Simulation summary

compound & case & method & remark & result \\
\hline
all-amorphous Al$_2$O$_3$-on-InGa$_3$Zn$_2$O$_8$ stack & O atom (bonded to 1 H at 0.96 Å, 1 Ga at 1.95 Å and 1 Zn at 2.06 Å; bonded to the added H; 1.6 Å into the amorphous InGa3Zn2O8 from the interface) at an O vacancy with added 2 H (charge +2; 0.9 Å into the amorphous InGa3Zn2O8 from the interface) in a stack & HSE06 ΔSCF & atoms' shifts narrowly missed their lab check; one small model of the interface; includes a wider rearrangement of the stack & O 1s core-electron binding energy shift (ΔCEBE), zeroed at the interior average of the amorphous InGa$_3$Zn$_2$O$_8$ film without the defect 1.56 eV \\
hydroxylated (0001) surface of hexagonal La$_2$O$_3$ with 10.0 OH groups per nm² & reaction O-H* + O-Hf(NMe2)3* → (O)2Hf(NMe2)2* + HNMe2 (later ligand exchange; following O-H* + Hf(NMe2)4 → O-Hf(NMe2)3* + HNMe2; the grafted Hf is bonded to one O and two OH of the surface), 1.20 nm² surface cell & ωB97M-V//r²SCAN+rVV10 & r2SCAN+rVV10 missed its lab check on barriers & activation energy E$_a$ 0.37 eV; ΔE‡_rev (adsorbed products) 0.83 eV; overall reaction barrier, maximum energy rise from any state to a subsequent state, including product desorption 0.79 eV \\
pristine Cu(100) & ordered monolayer of the phosphonic acid C10H6F17O3P (R-PO(OH)2 → RPO3H* + ½ H2, R = 1H,1H,2H,2H-perfluorodecyl) & optB88-vdW on rev-vdW-DF2 geometries & this kind of calculation missed its lab check & most favourable monolayer density in terms of energy per molecule (of 2.25, 2.63 and 3.16) 2.63 molecules/nm² \\
pseudomorphic Cu on Rh(110) & 3 monolayers & r²SCAN+rVV10 & the slab's magnetism may be an artefact & work function Φ 4.54 eV; min. distance, first deposited layer to substrate rhodium atoms 2.59 Å; net atomic charge from Bader analysis, per first-layer atom 0.13 e; magnitude of the Hirshfeld spin moment per top-layer atom 0.00 Bohr magnetons; surface d-band center vs. E$_F$, top layer -2.22 eV \\
(110)-oriented Si slab with each top Si atom singly terminated by H & recoil ejection of SiH from the surface, kick 25° from the outward normal at a random open azimuth to the group SiH as a whole, which has 3 Si-Si bonds to the surface and whose Si lies 1.22 Å below the highest atom, 1.25 nm² cell at 0 K, one trajectory after a recoil of 11.61 eV & r²SCAN molecular dynamics & - & increase in potential energy at t = 7.28 fs 1.42 eV; increase in potential energy at t = 13.63 fs 3.20 eV; increase in potential energy at t = 21.46 fs 4.96 eV; increase in potential energy at t = 30.11 fs 6.42 eV; increase in potential energy at t = 40.53 fs 6.80 eV; increase in potential energy at t = 53.05 fs 6.86 eV \\
(101) surface of α-cristobalite SiO$_2$ with a single-silanol density of 4.9 nm⁻² & etch step (*NH)2(*O)SiF + HF(g) → (*NH)2SiF2 + *OH (HF breaking the Si-O back bond; NH in place of two of the site's O neighbours), 1.63 nm² surface cell & rev-vdW-DF2//r²SCAN+rVV10 & not checked against measurements & binding energy of the reactant to the surface (negative if bound) -0.63 eV; ΔE$_{rxn}$ from isolated reactants to product -0.11 eV; reaction energy E$_{rxn}$ of product formation at the best site located, referenced to infinitely separated reactants -0.17 eV \\
pristine Co(0001) & C atom (in CH3Al; bonded to 3 H and Al) of reacted AlMe3 (split into CH3Al (on Co) and 2 × CH3 (on Co)), adsorption density 1.19 nm⁻² & r²SCAN on r²SCAN+rVV10 geometries & other products may be lower & C Bader charge (ground state) -0.75 e \\
amorphous-phase GaF$_3$ & reaction Ga* + F* + SiCl4(g) → GaCl* + SiFCl3(g) at a top Ga atom (originally bonded to 5 F), 1.39 nm² surface cell & ωB97M-V//r²SCAN+rVV10 & not checked against measurements; one site of one small amorphous model & reaction energy for uptake of the ligand -0.92 eV \\